Relaxed structures from a DFT study of interstitial Ti at the Lomer edge dislocation in Ge (Fd-3m)

They can include metastable forms and reference structures, such as a clean host or a free molecule. Learned potentials proposed many of the starting structures, and made any amorphous part.

The defect in the dipole's cell (Ge560Ti, charge +1, net moment 1 μB), relaxed in r2SCAN:
561
Lattice="19.962 -20.1924 -2.0262 19.9653 20.1924 1.9898 0 0 16.0607" pbc="T T T"
Ge 30.493 -4.882 -0.104
Ge 34.83 -4.936 -0.063
Ge 37.593 -0.654 -0.062
Ge 20.087 -18.018 -0.028
Ge 22.18 -16.579 -0.027
Ge 18.23 -16.502 -0.023
Ge 20.504 -12.259 -0.026
Ge 24.502 -12.268 -0.023
Ge 16.597 -12.209 -0.026
Ge 12.658 -12.093 -0.023
Ge 14.666 -10.771 -0.021
Ge 18.567 -10.79 -0.023
Ge 22.504 -10.81 -0.024
Ge 26.561 -10.845 -0.021
Ge 8.636 -6.783 -0.011
Ge 12.627 -6.783 -0.016
Ge 16.501 -6.615 -0.02
Ge 20.369 -6.491 -0.025
Ge 24.389 -6.455 -0.029
Ge 28.459 -6.373 -0.017
Ge 32.631 -6.305 0.006
Ge 10.633 -5.484 -0.011
Ge 6.774 -5.274 -0.011
Ge 14.494 -5.273 -0.012
Ge 18.334 -5.054 -0.017
Ge 22.299 -5.026 -0.019
Ge 26.33 -4.942 -0.024
Ge 9.394 -1.319 -0.013
Ge 11.882 -1.32 -0.008
Ge 5.661 -0.821 -0.009
Ge 15.622 -0.82 -0.014
Ge 1.662 -0.733 -0.014
Ge 19.644 -0.738 -0.015
Ge 23.675 -0.674 -0.016
Ge 27.72 -0.553 -0.024
Ge 31.3 -2.235 0.638
Ge 33.449 -1.744 1.764
Ge 35.137 -3.485 1.931
Ge 37.265 -2.086 1.948
Ge 19.714 -19.428 1.977
Ge 18.391 -15.103 1.984
Ge 22.351 -15.149 1.983
Ge 20.419 -13.678 1.985
Ge 24.432 -13.731 1.985
Ge 16.53 -13.578 1.982
Ge 10.634 -9.437 1.992
Ge 14.656 -9.431 1.985
Ge 18.558 -9.397 1.985
Ge 22.494 -9.361 1.985
Ge 26.547 -9.352 1.996
Ge 30.593 -9.327 1.99
Ge 8.622 -8.114 1.998
Ge 12.652 -8.113 1.993
Ge 16.585 -7.983 1.99
Ge 20.481 -7.913 1.987
Ge 24.486 -7.91 1.989
Ge 28.545 -7.84 2.013
Ge 10.631 -4.183 1.996
Ge 6.871 -3.914 1.998
Ge 14.392 -3.914 1.995
Ge 18.112 -3.64 1.989
Ge 22.04 -3.601 1.989
Ge 26.01 -3.522 2.001
Ge 8.866 -2.606 1.995
Ge 12.4 -2.607 2.002
Ge 5.209 -2.218 1.998
Ge 16.058 -2.216 1.996
Ge 19.977 -2.147 1.996
Ge 23.919 -2.102 1.995
Ge 27.893 -2.012 2.004
Ge 8.285 1.975 2.001
Ge 12.999 1.974 1.999
Ge 4.131 2.12 2.001
Ge 17.16 2.115 1.998
Ge 21.181 2.16 1.997
Ge 25.125 2.234 2.006
Ge 36.146 2.29 1.967
Ge 28.855 2.576 1.957
Ge 32.402 2.604 1.955
Ge 10.64 3.25 2.001
Ge 6.318 3.505 2.001
Ge 14.968 3.5 2.001
Ge 19.081 3.603 2.001
Ge 23.064 3.651 2.006
Ge 26.846 3.885 1.979
Ge 34.406 3.913 1.96
Ge 30.619 4.167 1.966
Ge 8.618 7.837 2.004
Ge 12.663 7.839 2.003
Ge 16.741 7.925 2
Ge 20.749 7.919 1.994
Ge 24.655 7.969 1.985
Ge 28.589 8.096 1.978
Ge 10.637 9.348 2.004
Ge 14.676 9.355 2.002
Ge 18.743 9.374 1.993
Ge 22.684 9.391 1.986
Ge 26.584 9.416 1.983
Ge 30.608 9.419 1.975
Ge 24.73 13.574 1.981
Ge 16.828 13.747 1.978
Ge 20.862 13.698 1.984
Ge 22.901 15.134 1.982
Ge 18.932 15.167 1.978
Ge 29.903 -3.532 2.073
Ge 33.471 -0.515 3.916
Ge 20.069 -18.025 3.987
Ge 22.168 -16.583 3.987
Ge 18.197 -16.53 3.981
Ge 20.505 -12.256 3.99
Ge 24.5 -12.269 3.996
Ge 16.594 -12.208 3.989
Ge 12.655 -12.093 3.992
Ge 14.664 -10.771 3.994
Ge 18.566 -10.789 3.993
Ge 22.505 -10.807 3.995
Ge 26.559 -10.847 4.006
Ge 8.635 -6.783 4.006
Ge 12.626 -6.782 4
Ge 16.501 -6.615 3.998
Ge 20.369 -6.49 3.997
Ge 24.386 -6.458 4.008
Ge 28.48 -6.354 4.047
Ge 32.635 -6.276 3.973
Ge 10.632 -5.484 4.005
Ge 6.771 -5.275 4.005
Ge 14.494 -5.273 4.004
Ge 18.334 -5.054 3.999
Ge 22.301 -5.025 4
Ge 26.336 -4.959 4.012
Ge 34.818 -4.916 3.956
Ge 9.389 -1.319 4.004
Ge 11.879 -1.318 4.009
Ge 5.647 -0.822 4.008
Ge 15.623 -0.82 4.004
Ge 1.631 -0.738 4.006
Ge 19.649 -0.74 4.005
Ge 23.68 -0.682 4.008
Ge 37.536 -0.674 3.966
Ge 27.772 -0.561 4.015
Ge 7.87 0.558 4.008
Ge 13.404 0.557 4.008
Ge 3.779 0.702 4.008
Ge 17.502 0.698 4.008
Ge 21.54 0.756 4.009
Ge 25.57 0.831 4.012
Ge 35.675 0.861 3.955
Ge 29.367 1.274 3.958
Ge 31.875 1.302 3.953
Ge 10.642 4.786 4.01
Ge 6.445 4.966 4.01
Ge 14.84 4.963 4.009
Ge 18.9 5.036 4.007
Ge 22.877 5.061 4.009
Ge 26.746 5.251 3.985
Ge 34.484 5.27 3.97
Ge 30.612 5.468 3.974
Ge 8.594 6.32 4.012
Ge 12.688 6.32 4.011
Ge 16.813 6.458 4.009
Ge 20.843 6.495 4.006
Ge 24.734 6.597 3.993
Ge 28.614 6.764 3.985
Ge 32.611 6.768 3.975
Ge 18.744 10.828 3.999
Ge 22.683 10.786 3.994
Ge 26.58 10.757 3.99
Ge 14.682 10.855 4.013
Ge 24.655 12.204 3.989
Ge 16.748 12.286 3.992
Ge 20.759 12.272 3.992
Ge 12.667 12.362 4.017
Ge 23.114 16.55 3.991
Ge 19.18 16.601 3.983
Ge 21.259 18.05 3.983
Ge 30.495 -4.831 4.089
Ge 32.997 -1.949 5.932
Ge 19.696 -19.435 5.991
Ge 22.347 -15.151 5.996
Ge 18.381 -15.111 5.982
Ge 20.413 -13.682 5.992
Ge 24.429 -13.733 6.001
Ge 16.525 -13.581 5.994
Ge 10.633 -9.437 6.008
Ge 14.655 -9.431 6.001
Ge 18.557 -9.397 6.001
Ge 22.495 -9.361 6.004
Ge 26.547 -9.356 6.025
Ge 30.599 -9.316 6.006
Ge 8.621 -8.115 6.013
Ge 12.651 -8.113 6.009
Ge 16.584 -7.984 6.007
Ge 20.482 -7.914 6.005
Ge 24.486 -7.916 6.015
Ge 28.544 -7.846 6.045
Ge 10.633 -4.182 6.012
Ge 6.862 -3.913 6.013
Ge 14.404 -3.912 6.01
Ge 18.148 -3.637 6.005
Ge 22.131 -3.591 6.007
Ge 26.24 -3.49 6.016
Ge 34.961 -3.479 5.978
Ge 30.588 -3.221 6.036
Ge 8.861 -2.607 6.011
Ge 12.405 -2.607 6.017
Ge 5.191 -2.22 6.014
Ge 16.078 -2.218 6.012
Ge 20.029 -2.147 6.013
Ge 24.048 -2.1 6.015
Ge 37.161 -2.095 5.971
Ge 28.211 -1.964 6.026
Ge 8.279 1.974 6.017
Ge 12.998 1.973 6.015
Ge 4.121 2.118 6.017
Ge 17.161 2.115 6.014
Ge 21.181 2.159 6.015
Ge 25.138 2.221 6.018
Ge 36.096 2.244 5.966
Ge 28.84 2.571 5.973
Ge 32.39 2.587 5.972
Ge 10.638 3.249 6.017
Ge 6.311 3.503 6.016
Ge 14.968 3.5 6.017
Ge 19.082 3.602 6.017
Ge 23.07 3.642 6.017
Ge 26.842 3.888 5.992
Ge 34.39 3.903 5.973
Ge 30.611 4.156 5.976
Ge 8.618 7.837 6.023
Ge 12.663 7.84 6.019
Ge 16.741 7.925 6.017
Ge 20.746 7.922 6.01
Ge 24.656 7.969 6.001
Ge 28.588 8.095 5.992
Ge 10.637 9.35 6.025
Ge 14.678 9.354 6.02
Ge 18.741 9.377 6.008
Ge 22.684 9.39 6.001
Ge 26.584 9.416 5.998
Ge 30.606 9.419 5.99
Ge 24.727 13.574 5.999
Ge 20.857 13.699 6.001
Ge 16.82 13.758 5.995
Ge 22.897 15.133 5.997
Ge 18.925 15.171 5.992
Ge 20.069 -18.026 7.996
Ge 22.167 -16.586 7.999
Ge 18.204 -16.522 7.981
Ge 20.507 -12.252 7.996
Ge 24.5 -12.271 8.012
Ge 16.593 -12.209 8.001
Ge 12.652 -12.097 8.005
Ge 26.559 -10.851 8.025
Ge 14.66 -10.774 8.008
Ge 18.565 -10.791 8.007
Ge 22.507 -10.808 8.008
Ge 8.636 -6.783 8.02
Ge 12.63 -6.781 8.015
Ge 16.51 -6.613 8.012
Ge 20.388 -6.485 8.01
Ge 24.422 -6.442 8.017
Ge 28.555 -6.293 8.034
Ge 32.658 -6.286 8.018
Ge 10.634 -5.484 8.02
Ge 6.771 -5.275 8.02
Ge 14.5 -5.273 8.019
Ge 18.348 -5.054 8.014
Ge 22.329 -5.024 8.017
Ge 26.392 -4.945 8.029
Ge 34.82 -4.937 7.994
Ge 9.389 -1.318 8.019
Ge 11.88 -1.318 8.024
Ge 5.64 -0.823 8.022
Ge 15.631 -0.822 8.018
Ge 1.617 -0.741 8.02
Ge 19.664 -0.741 8.019
Ge 23.711 -0.686 8.023
Ge 37.508 -0.682 7.982
Ge 27.824 -0.556 8.041
Ge 33.403 -0.549 7.963
Ge 7.866 0.556 8.023
Ge 13.408 0.555 8.022
Ge 3.77 0.699 8.022
Ge 17.51 0.696 8.022
Ge 21.557 0.751 8.023
Ge 25.598 0.826 8.026
Ge 35.635 0.84 7.965
Ge 29.369 1.305 7.997
Ge 31.866 1.314 7.991
Ge 10.642 4.785 8.025
Ge 6.443 4.965 8.025
Ge 14.841 4.964 8.024
Ge 18.9 5.036 8.023
Ge 22.878 5.059 8.019
Ge 26.745 5.249 8.003
Ge 34.479 5.267 7.981
Ge 30.607 5.461 7.986
Ge 8.593 6.32 8.029
Ge 12.688 6.321 8.026
Ge 16.815 6.457 8.024
Ge 20.844 6.494 8.018
Ge 24.734 6.596 8.008
Ge 28.612 6.761 7.998
Ge 32.606 6.764 7.987
Ge 18.741 10.83 8.013
Ge 22.683 10.785 8.01
Ge 26.58 10.755 8.006
Ge 14.671 10.871 8.02
Ge 24.655 12.202 8.005
Ge 16.745 12.291 8.008
Ge 20.758 12.271 8.008
Ge 12.659 12.402 8.022
Ge 19.11 16.601 8.003
Ge 23.085 16.551 8.006
Ge 21.214 18.045 8.001
Ge 30.61 -4.742 8.068
Ge 19.716 -19.429 10.005
Ge 22.349 -15.153 10.006
Ge 18.4 -15.088 9.976
Ge 20.425 -13.671 9.996
Ge 24.429 -13.74 10.011
Ge 16.529 -13.577 10.008
Ge 10.636 -9.438 10.022
Ge 14.658 -9.431 10.013
Ge 18.564 -9.396 10.013
Ge 22.505 -9.357 10.015
Ge 26.571 -9.333 10.023
Ge 30.609 -9.314 10.023
Ge 8.623 -8.116 10.028
Ge 12.653 -8.114 10.023
Ge 16.588 -7.985 10.019
Ge 20.489 -7.913 10.017
Ge 24.501 -7.906 10.025
Ge 28.578 -7.808 10.043
Ge 10.635 -4.182 10.027
Ge 6.864 -3.913 10.028
Ge 14.407 -3.912 10.024
Ge 18.154 -3.637 10.019
Ge 22.143 -3.589 10.023
Ge 26.267 -3.483 10.038
Ge 34.962 -3.48 10.005
Ge 8.864 -2.607 10.026
Ge 12.408 -2.607 10.031
Ge 5.193 -2.22 10.03
Ge 16.083 -2.219 10.027
Ge 20.037 -2.149 10.027
Ge 24.065 -2.102 10.032
Ge 37.16 -2.097 9.991
Ge 33.002 -1.944 9.998
Ge 8.28 1.973 10.03
Ge 13 1.973 10.028
Ge 4.121 2.117 10.028
Ge 17.163 2.114 10.027
Ge 21.186 2.158 10.027
Ge 25.139 2.226 10.025
Ge 36.107 2.257 9.953
Ge 28.846 2.586 10.013
Ge 32.391 2.602 10.003
Ge 10.639 3.247 10.031
Ge 6.312 3.501 10.03
Ge 14.97 3.499 10.031
Ge 19.085 3.601 10.031
Ge 23.072 3.644 10.026
Ge 26.843 3.893 10.016
Ge 34.394 3.909 9.99
Ge 30.613 4.17 10.002
Ge 8.623 7.84 10.036
Ge 12.665 7.842 10.033
Ge 16.739 7.929 10.027
Ge 20.747 7.92 10.023
Ge 24.657 7.965 10.018
Ge 28.588 8.091 10.007
Ge 10.643 9.355 10.041
Ge 14.676 9.362 10.028
Ge 18.741 9.377 10.022
Ge 22.685 9.388 10.017
Ge 26.584 9.412 10.013
Ge 30.605 9.417 10.005
Ge 24.727 13.575 10.013
Ge 20.855 13.7 10.016
Ge 16.826 13.752 10.018
Ge 22.894 15.133 10.013
Ge 18.92 15.167 10.013
Ge 30.623 -3.249 10.129
Ge 28.24 -1.959 10.061
Ge 20.09 -18.016 12.008
Ge 22.183 -16.581 12.014
Ge 18.252 -16.477 11.98
Ge 20.503 -12.26 12.014
Ge 24.5 -12.273 12.015
Ge 16.597 -12.209 12.016
Ge 12.657 -12.093 12.022
Ge 26.558 -10.853 12.016
Ge 14.665 -10.772 12.022
Ge 18.567 -10.791 12.02
Ge 22.504 -10.813 12.018
Ge 8.638 -6.783 12.034
Ge 12.631 -6.782 12.029
Ge 16.511 -6.614 12.025
Ge 20.388 -6.485 12.023
Ge 24.428 -6.437 12.031
Ge 28.58 -6.284 12.046
Ge 32.645 -6.285 12.03
Ge 10.636 -5.485 12.035
Ge 6.774 -5.275 12.035
Ge 14.501 -5.273 12.033
Ge 18.348 -5.055 12.029
Ge 22.329 -5.024 12.031
Ge 34.823 -4.935 12.022
Ge 9.392 -1.318 12.033
Ge 11.882 -1.319 12.038
Ge 5.648 -0.822 12.036
Ge 15.63 -0.822 12.032
Ge 1.632 -0.737 12.032
Ge 19.66 -0.74 12.03
Ge 23.704 -0.68 12.033
Ge 37.536 -0.671 11.991
Ge 33.519 -0.5 11.975
Ge 7.871 0.557 12.037
Ge 13.408 0.555 12.036
Ge 3.78 0.701 12.036
Ge 17.508 0.696 12.036
Ge 21.553 0.752 12.036
Ge 25.583 0.841 12.033
Ge 35.696 0.885 11.956
Ge 29.375 1.281 12.017
Ge 31.889 1.297 12.008
Ge 10.644 4.785 12.038
Ge 6.447 4.965 12.037
Ge 14.841 4.964 12.037
Ge 18.899 5.037 12.035
Ge 22.879 5.057 12.033
Ge 26.746 5.245 12.028
Ge 34.482 5.273 11.996
Ge 30.608 5.465 12.013
Ge 8.597 6.319 12.04
Ge 12.69 6.321 12.039
Ge 16.813 6.461 12.035
Ge 20.845 6.492 12.031
Ge 24.735 6.593 12.028
Ge 28.611 6.762 12.018
Ge 32.607 6.767 12.006
Ge 18.745 10.828 12.03
Ge 22.684 10.785 12.023
Ge 26.581 10.755 12.019
Ge 14.68 10.862 12.037
Ge 24.656 12.202 12.019
Ge 16.75 12.286 12.03
Ge 20.759 12.271 12.023
Ge 19.111 16.602 12.021
Ge 23.087 16.551 12.021
Ge 21.215 18.044 12.017
Ge 26.401 -4.94 12.052
Ge 27.775 -0.546 12.067
Ge 12.677 12.385 12.053
Ge 30.622 -4.746 12.241
Ge 36.181 2.327 13.925
Ge 19.754 -19.422 14.019
Ge 18.392 -15.103 14.017
Ge 22.353 -15.149 14.025
Ge 20.42 -13.678 14.024
Ge 24.434 -13.731 14.027
Ge 16.533 -13.576 14.025
Ge 10.635 -9.437 14.037
Ge 14.657 -9.432 14.029
Ge 18.558 -9.399 14.028
Ge 22.493 -9.366 14.025
Ge 26.545 -9.36 14.021
Ge 30.6 -9.318 14.036
Ge 8.622 -8.115 14.043
Ge 12.652 -8.114 14.038
Ge 16.585 -7.985 14.034
Ge 20.481 -7.916 14.03
Ge 24.484 -7.919 14.027
Ge 28.541 -7.849 14.02
Ge 10.637 -4.182 14.042
Ge 6.87 -3.913 14.042
Ge 14.405 -3.912 14.039
Ge 18.143 -3.637 14.033
Ge 22.117 -3.588 14.035
Ge 26.217 -3.448 14.041
Ge 35.043 -3.441 14.009
Ge 8.868 -2.607 14.04
Ge 12.408 -2.607 14.046
Ge 5.205 -2.218 14.044
Ge 16.077 -2.217 14.041
Ge 20.02 -2.147 14.041
Ge 24.028 -2.1 14.044
Ge 37.224 -2.09 14.004
Ge 33.162 -1.848 14.006
Ge 8.286 1.975 14.044
Ge 13 1.974 14.043
Ge 4.134 2.121 14.042
Ge 17.161 2.115 14.041
Ge 21.181 2.161 14.039
Ge 25.133 2.225 14.047
Ge 28.86 2.558 14.037
Ge 32.399 2.602 14.013
Ge 10.642 3.249 14.045
Ge 6.32 3.504 14.044
Ge 14.969 3.5 14.045
Ge 19.081 3.603 14.044
Ge 23.071 3.644 14.043
Ge 26.854 3.876 14.037
Ge 34.405 3.911 14.002
Ge 30.615 4.162 14.024
Ge 8.622 7.838 14.048
Ge 12.664 7.84 14.047
Ge 16.74 7.927 14.044
Ge 20.749 7.917 14.038
Ge 24.655 7.969 14.032
Ge 28.588 8.095 14.023
Ge 14.676 9.358 14.046
Ge 18.744 9.372 14.036
Ge 22.684 9.39 14.031
Ge 26.584 9.415 14.028
Ge 30.607 9.418 14.021
Ge 24.73 13.574 14.026
Ge 20.86 13.7 14.03
Ge 16.828 13.755 14.036
Ge 22.899 15.133 14.028
Ge 18.927 15.167 14.03
Ge 28.196 -1.956 14.067
Ge 10.642 9.352 14.054
Ti 30.714 -2.944 14.223
Ge 33.788 -0.328 15.874
Ge 35.855 1.013 15.949
Ge 21.537 0.755 16.049
Ge 29.39 1.232 16.043
Ge 31.937 1.273 16.02
Ge 22.879 5.058 16.049
Ge 26.745 5.251 16.034
Ge 34.489 5.271 16.011
Ge 30.612 5.473 16.023
Ge 20.845 6.492 16.049
Ge 24.733 6.597 16.04
Ge 28.612 6.765 16.032
Ge 32.614 6.769 16.02
Ge 18.748 10.823 16.043
Ge 22.685 10.785 16.038
Ge 26.581 10.756 16.035
Ge 24.657 12.203 16.034
Ge 16.753 12.278 16.038
Ge 20.761 12.27 16.037
Ge 19.153 16.603 16.035
Ge 23.105 16.551 16.036
Ge 21.244 18.049 16.031
Ge 7.878 0.559 16.052
Ge 13.404 0.557 16.051
Ge 3.798 0.705 16.051
Ge 17.5 0.698 16.051
Ge 25.558 0.849 16.072
Ge 10.643 4.786 16.054
Ge 6.446 4.965 16.053
Ge 14.841 4.963 16.053
Ge 18.9 5.036 16.051
Ge 8.595 6.32 16.055
Ge 12.689 6.32 16.055
Ge 16.813 6.459 16.052
Ge 14.677 10.861 16.057
Ge 12.67 12.385 16.064
